A sheet of SnGeSe4 (P2/m) (1 layer) was studied in PBE+D3(BJ), where its cleavage energy Ecl equals 0.38 J m⁻².